First-principles data

r2SCAN+rVV10 gives the reaction O-H* + Ru(dmbd)(CO)3 → O-Ru(CO)3(dmbd·H)* (Ru(dmbd)(CO)3 = tricarbonyl(2,3-dimethylbutadiene)ruthenium) at a full inhibitor layer of bis(dimethylamino)dimethylsilane (bound by SiMe2(NMe2)2 + H* → SiC4H12N* + C2H7N; 2.1 per nm²) on amorphous SiO2 with 4.1 OH per nm² (1.45 nm² cell) (remark: not checked against measurements; one patch of a glass that a learned potential made; the slab has a lower form) a ΔE_TS (vs. separated reactants) of 1.95 eV, an activation barrier from the adsorbed state of 2.68 eV and a ΔE_rxn (separated reactants → adsorbed products) of 0.50 eV. rev-vdW-DF2 on r2SCAN+rVV10 geometries predicts that the reaction Si-O + HBr → Si-Br + H-O of one molecule with one Si-O bond in methylated silica glass (SiCOH) with three Si atoms for every two methyl groups (simulation cell Si27C18O45H54) (scission of a representative 1.62 Å bond, with 3 O and 1 C around the attacked silicon and 2 Si subtending 150° at the leaving oxygen) (remark: barely checked against measurements; the glass is a bond-switching model; probably about 0.2 eV too low, to judge by coupled cluster on molecules) has an E(TS) − E(free molecule) − E(empty glass) of 1.28 eV and a barrier height from the molecule's lowest-energy configuration adjacent to the bond of 1.48 eV. r2SCAN+rVV10 gives the reaction Hf(NMe2)4 → Hf(NMe2)3* + NMe2* (Hf(NMe2)4 = tetrakis(dimethylamido)hafnium) at a full inhibitor layer of 1,2,4-triazole (bound by triazole → C2H3N3*; 3.8 per nm²), less one molecule per cell, on clean (0001) facet of Ru (1.57 nm² supercell) (remark: not checked against measurements; the inhibitors move aside, over an unknown barrier; the top may be a constrained point on the way into the layer) a ΔE_TS (vs. separated reactants) of -0.95 eV and a ΔE_TS, inhibited minus uninhibited surface, each at its best site of 2.25 eV. HSE06-D3(BJ)//r2SCAN+rVV10 predicts that the reaction Ru(tmm)(CO)3 → Ru(tmm)(CO)2* + CO (Ru(tmm)(CO)3 = tricarbonyl(trimethylenemethane)ruthenium) at a full inhibitor layer of 2,2,6,6-tetramethyl-3,5-heptanedione (enol) (bound by Hthd + NH2* → C11H19O2* + NH3; 1.7 per nm²), less one molecule per cell, on amorphous Si3N4 with surface densities of 4.3 NH2 and 4.3 NH per nm² (1.16 nm² supercell) (remark: not checked against measurements; its edge-sharing tetrahedra may be unusually reactive; one patch of a glass that a learned potential made; the reference layer relaxed to a lower form; the slab has a lower form) has a ΔE_TS (vs. separated reactants) of 1.05 eV, an activation barrier from the adsorbed state of 1.84 eV, a ΔE_TS, inhibited minus uninhibited surface, each at its best site of 0.21 eV, a ΔE_rxn (separated reactants → adsorbed products) of 0.44 eV and a ΔE, separated reactants → separated products of 0.72 eV. HSE06-D3(BJ)//r2SCAN+rVV10 gives the reaction O-H* + Ru(tmm)(CO)3 → O-Ru(CO)3(tmm·H)* (Ru(tmm)(CO)3 = tricarbonyl(trimethylenemethane)ruthenium) at a full inhibitor layer of butylphosphonic acid (bound by BuPO3H2 + OH* → PC4H10O3* + H2O; 3.4 per nm²), less one molecule per cell, on amorphous TiO2 with 4.1×10¹⁴ OH/cm² (1.46 nm² supercell) (remark: not checked against measurements; a higher saddle may lie on the way; a lower path may exist; from a constrained structure, not a true saddle; one patch of a glass that a learned potential made; the reference layer relaxed to a lower form) a ΔE_TS (vs. separated reactants) of 2.47 eV, an activation barrier from the adsorbed state of 3.04 eV and a ΔE_TS, inhibited minus uninhibited surface, each at its best site of 2.25 eV. r2SCAN+rVV10 predicts that the reaction P-O + HF → P-F + H-O of one molecule with one P-O bond in phosphosilicate glass with one P to eight Si (modelled as Si32P4O74) (at one 1.58 Å bond picked for a low transition state, with the attacked P bonded to 4 O, and the leaving O to 2 P at an angle of 132° to the bond) (remark: barely checked against measurements; the glass is a bond-switching model; other bonds change too; probably about 0.2 eV too low, to judge by coupled cluster on molecules; the highest of 3 saddles; the H passes by way of another atom; a higher saddle may lie on the way) has an E(TS) − E(free molecule) − E(empty glass) of 0.34 eV. r2SCAN+rVV10 predicts that the reaction Hf(OtBu)4 → C16H35HfO4* + H* (by C-H scission; Hf(OtBu)4 = tetrakis(tert-butoxo)hafnium) at a full inhibitor layer of acetylacetone (enol) (bound by Hacac → C5H7O2* + ½ H2; 2.7 per nm²) on bare Cu(111) (1.48 nm² cell) (remark: not checked against measurements; the inhibitors move aside, over an unknown barrier) has a ΔE_TS (vs. separated reactants) of 0.73 eV, an activation barrier from the adsorbed state of 1.49 eV, a ΔE_TS, inhibited minus uninhibited surface, each at its best site of 1.07 eV and a ΔE_rxn (separated reactants → adsorbed products) of -0.13 eV. ωB97M-V//r2SCAN+rVV10 gives the reaction O-H* + HfCp(NMe2)3 → O-Hf(C5H5)(NMe2)2* + HNMe2 (HfCp(NMe2)3 = (cyclopentadienyl)tris(dimethylamido)hafnium) at a full inhibitor layer of ethanol (bound by EtOH + OH* → C2H5O* + H2O; 5.9 per nm²), less one molecule per cell, on amorphous HfO2 with 6.7×10¹⁴ OH/cm² (1.19 nm² supercell) (remark: not checked against measurements; one patch of a glass that a learned potential made) a ΔE_TS (vs. separated reactants) of 1.07 eV, an activation barrier from the adsorbed state of 2.14 eV, a ΔE_TS, inhibited minus uninhibited surface, each at its best site of 2.87 eV, a ΔE_rxn (separated reactants → adsorbed products) of 0.99 eV and a ΔE, separated reactants → separated products of 0.02 eV. optB88-vdW//r2SCAN+rVV10 predicts that the reaction [C2H2N3]* + Mo(CO)6 → [C2H2N3]Mo(CO)5* + CO at a full inhibitor layer of 1,2,4-triazole (bound by triazole + OH* → C2H2N3* + H2O; 2.7 per nm²), less one molecule per cell, on amorphous Al2O3 with 7.2×10¹⁴ OH/cm² (1.11 nm² supercell) (remark: not checked against measurements; an unconfirmed saddle; one patch of a glass that a learned potential made; the slab has a lower form) has a ΔE_TS (vs. separated reactants) of 0.71 eV and an activation barrier from the adsorbed state of 1.47 eV. PBE0-D3(BJ) on r2SCAN+rVV10 geometries predicts that the reaction Si-O + NH3 → Si-NH2 + H-O of one molecule with one Si-O bond in borophosphosilicate glass with three B and two P to 14 Si (modelled as Si28B6P4O75) (lowest found in a search over such bonds) (remark: barely checked against measurements; the glass is a bond-switching model; probably about 0.2 eV too low, to judge by coupled cluster on molecules) has an E(TS) − E(free molecule) − E(empty glass) of 0.10 eV. rev-vdW-DF2//r2SCAN+rVV10 predicts that the reaction [C2H6N]* + RuCp2 → C5H5* + [C2H6N]Ru(C5H5) (RuCp2 = bis(cyclopentadienyl)ruthenium) at a full inhibitor layer of bis(dimethylamino)dimethylsilane (bound by SiMe2(NMe2)2 → SiC4H12N* + C2H6N*; 1.1 per nm²), less one molecule per cell, on clean TiN (100) facet (1.78 nm² supercell) (remark: not checked against measurements; from a constrained structure, not a true saddle) has a ΔE_TS (vs. separated reactants) of 3.55 eV and an activation barrier from the adsorbed state of 4.24 eV. rev-vdW-DF2//r2SCAN+rVV10 predicts that the reaction [C2H5O]* + Ru(EtCp)2 → EtCp* + [C2H5O]Ru(EtCp) (Ru(EtCp)2 = bis(ethylcyclopentadienyl)ruthenium) at a full inhibitor layer of ethanol (bound by EtOH → C2H5O* + ½ H2; 6.7 per nm²) on clean (110) facet of W (1.48 nm² supercell) (remark: not checked against measurements; an inhibitor lifts off the surface, over an unknown barrier; from a constrained structure, not a true saddle) has a ΔE_TS (vs. separated reactants) of 4.87 eV and an activation barrier from the adsorbed state of 5.45 eV. r2SCAN+rVV10 predicts that the reaction Mo(NtBu)2(NMe2)2 → Mo(NtBu)2(NMe2)* + NMe2* (Mo(NtBu)2(NMe2)2 = bis(tert-butylimido)bis(dimethylamido)molybdenum) at a full inhibitor layer of bis(dimethylamino)dimethylsilane (bound by SiMe2(NMe2)2 → SiC6H17N2* + ½ H2; 2.0 per nm²) on clean (110) facet of Mo (1.54 nm² supercell) (remark: not checked against measurements; a higher saddle may lie on the way; an unconfirmed saddle; the inhibitors move aside, over an unknown barrier) has a ΔE_TS (vs. separated reactants) of 2.71 eV, an activation barrier from the adsorbed state of 3.48 eV and a ΔE_TS, inhibited minus uninhibited surface, each at its best site of 7.37 eV. optB88-vdW//r2SCAN+rVV10 predicts that the reaction OH* + aniline → NHPh* + H2O on amorphous MoO3 with 4.1 OH per nm² (a model of molybdenum's native oxide) (1.46 nm² cell) (remark: r2SCAN+rVV10 missed its lab check on barriers; one patch of a glass that a learned potential made) has a ΔE_TS (vs. separated reactants) of 0.29 eV. optB88-vdW//r2SCAN+rVV10 gives the reaction Ru(tmm)(CO)3 → Ru(tmm)(CO)2* + CO (Ru(tmm)(CO)3 = tricarbonyl(trimethylenemethane)ruthenium) at a full inhibitor layer of acetic acid (bound by AcOH + OH* → C2H3O2* + H2O; 3.9 per nm²), less one molecule per cell, on amorphous Ta2O5 with 4.7×10¹⁴ OH/cm² (1.27 nm² supercell) (remark: not checked against measurements; from a constrained structure, not a true saddle; one patch of a glass that a learned potential made; the slab has a lower form) a ΔE_TS (vs. separated reactants) of 0.58 eV, an activation barrier from the adsorbed state of 1.96 eV and a ΔE_TS, inhibited minus uninhibited surface, each at its best site of 0.03 eV. optB88-vdW//r2SCAN+rVV10 gives the reaction Hf(NMe2)4 → C8H23HfN4* + H* (by C-H scission; Hf(NMe2)4 = tetrakis(dimethylamido)hafnium) at a full inhibitor layer of butanethiol (bound by BuSH → C4H9S* + H*; 5.1 per nm²), less one molecule per cell, on bare C54-TiSi2(001) (1.57 nm² cell) (remark: not checked against measurements; an unconfirmed saddle; the slab has a lower form) a ΔE_TS (vs. separated reactants) of 1.20 eV, an activation barrier from the adsorbed state of 2.11 eV and a ΔE_TS, inhibited minus uninhibited surface, each at its best site of 3.50 eV.